## Mg2CdS2Se(010) surface (Cmc21), film thickness 10.7 Å
r2SCAN results
E_surf: 0.53 J m-2

## V2AlN (P63/mmc)
PBEsol results
E_f: -0.91 eV/atom

## Ga2Sn2Bi(100) surface (P4/mbm), film thickness 8.6 Å
r2SCAN results
density of states within about 0.2 eV of the Fermi energy: 0.424 states/eV per atom

## HfPt2Au, (110)-oriented film, thickness of about 12 Å, with substitution of the outermost Au by Pd
PBEsol results
density of states within about 0.2 eV of the Fermi energy: 0.342 states/eV per atom

## Ag9Cu(100) surface (C2/m), film thickness 9.9 Å
PBEsol results
density of states within about 0.2 eV of the Fermi energy: 0.257 states/eV per atom

## CsCo2S2(100) surface (I4/mmm), film thickness 7.4 Å
PBEsol results
vacuum work function: 3.31 eV

## La3Cu2Zn(110) surface (P4/mmm), film thickness 10.3 Å
HSE06 results
vacuum work function: 2.83 eV

## Pt2Au(100) surface (I4/mmm), film thickness 4.2 Å
PBEsol results
E_surf: 2.00 J m-2

## TiMoSi(001) surface (Pnma), film thickness 4.0 Å
vdW-DF2 results
density of states within about 0.2 eV of the Fermi energy: 0.859 states/eV per atom

## HgAl2Po4 (I-4), neutral Al vacancy (site 1 of 2), 35-atom cell, from the pure elements
PET-MAD-S 1.6 (machine-learned potential) results
formation energy E_f: 2.23 eV

## VS2 (Cmce), sheet, 2 layers
LDA results
remark: doubtful
vacuum work function: 6.35 eV

## ordered Ba0.5Ca0.5 (R-3m), neutral antisite Ba on the Ca sublattice, supercell of 32 atoms, under calcium-rich conditions
PBEsol results
formation energy E_f: -0.12 eV

## La4Ni3CO7 (Cmme), short dopant–dopant distance
PBEsol results
remark: doubtful
binding energy Eb of the defect pair (negative for attraction): 0.026 eV

## TiAl2 (I41/amd), Sn substituting for Ti, 1 in 8
optB88-vdW results
remark: doubtful: it includes the strain energy of another functional's geometry
energy of substitution: 3.05 eV

## Na2In2SiS6 (Cc)
HISS results
computed largest energy gap near the Fermi level: 4.011 eV
computed highest occupied to lowest unoccupied eigenvalue gap: 4.011 eV
expt.: band gap 3.27 eV (monoclinic)

## UPd2Al3 (P6/mmm), neutral vacant Al site, 36-site supercell
PBEsol results
remark: not the ground state
density of states within about 0.4 eV of the Fermi energy: 1.365 states/eV per atom
spin polarisation near the Fermi level: 61.11 %
total spin magnetic moment of the cell: 12.51 μB
largest atomic spin magnetic moment: 1.918 μB

## UIr2Si2(100) surface (P4/nmm), film thickness 8.1 Å
rVV10 results
remark: not the ground state
magnetic moment: 0.34 μ_B/atom

## PbCd5Se6 (R3), neutral vacant Cd site (site 2 of 3), 24-site supercell
TASK results
remark: doubtful
computed largest energy gap near the Fermi level: 1.059 eV

## La5Pb3Se (P63/mcm), neutral Xe interstitial, 36-site supercell
HSE06 results
density of states within about 0.4 eV of the Fermi energy: 0.550 states/eV per atom

## Fe2NiGa (I4/mmm), Hg substitutional on Ga, 1 out of 9
mBEEF results
density of states within about 0.4 eV of the Fermi energy: 0.737 states/eV per atom
spin polarisation near the Fermi level: -55.14 %
total spin magnetic moment of the cell: 49.19 μB
largest atomic spin magnetic moment: 2.682 μB

## Zr3Ti3Ge2P (P-62m), neutral vacant Ge site, 27-site supercell
SOGGA11 results
density of states within about 0.4 eV of the Fermi energy: 0.647 states/eV per atom

## Mg2Ni10AsP3 (C2)
PET-OMat-S (machine-learned potential) results
E_f: -0.43 eV/atom

## Cd4HgSe2Te3 (R3m), (010) surface, 9.0 Å film
HSEsol results
VBM depth below vacuum: 5.85 eV

## MoSi2-type Au2Al(100) surface, film thickness 10.0 Å
r²SCAN+SOC results
vacuum work function: 4.63 eV